First-principles data

crystal; space group; case; theory; remark; result
TiV6Mn2 intermetallic; C2/m; -; HSE06 hybrid DFT; -; density of states within about 0.2 eV of the Fermi level 0.597 states/eV per atom
NaCl-type indium(III) arsenide; -; external pressure of 4 GPa; HSE06 hybrid DFT; -; "density of states within about 0.2 eV of the Fermi level 0.432 states/eV per atom; mean Fermi velocity 9.847 10⁵ m/s"
B2 TiCu; Pm-3m; -; DFT (PBEsol); -; "density of states within about 0.2 eV of the Fermi level 0.897 states/eV per atom; mean Fermi velocity 2.848 10⁵ m/s; spin polarisation near the Fermi level 0.69 %; largest spin moment on one atom 0.580 μB"
TiMo4Al intermetallic; C2/m; -; DFT-LDA; -; density of states within about 0.2 eV of the Fermi level 0.823 states/eV per atom
SrLa3Mg4; P4/mmm; -; PBEsol+SOC; -; density of states within about 0.2 eV of the Fermi level 1.028 states/eV per atom
Mo5Pd intermetallic; P4/mmm; lattice parameters set to Ta5Pd values; WC; -; density of states within about 0.2 eV of the Fermi level 1.217 states/eV per atom
VSSe; Cm; lattice parameters set to MoSSe values; DFT-LDA; -; "density of states within about 0.2 eV of the Fermi level 0.784 states/eV per atom; spin polarisation near the Fermi level -18.44 %; largest spin moment on one atom 0.603 μB"
HfMoSi3C5; P3m1; -; HSE06 hybrid DFT; doubtful: the average over energy may be far from the value at the Fermi level itself, and can even change the other way; density of states within about 0.2 eV of the Fermi level 0.166 states/eV per atom
CrRh6Pt intermetallic; P4/mmm; -; AM05; -; "density of states within about 0.2 eV of the Fermi level 1.169 states/eV per atom; spin polarisation near the Fermi level 9.33 %; largest spin moment on one atom 1.134 μB"
MnAu3 intermetallic; I4/mmm; -; r2SCAN meta-GGA; not the ground state; "density of states within about 0.2 eV of the Fermi level 0.353 states/eV per atom; spin polarisation near the Fermi level -17.27 %; shear modulus (Hill average) 28.50 GPa; Young's modulus (Hill average) 80.02 GPa; elastic constant C11 165.3 GPa; elastic constant C12 119.8 GPa"
Ti4C3Bi; R-3m; -; AM05; -; density of states within about 0.2 eV of the Fermi level 0.704 states/eV per atom
InAgSeTe; R3m; -2.4% (0001) biaxial strain; HSE06 hybrid DFT; -; density of states within about 0.2 eV of the Fermi level 0.161 states/eV per atom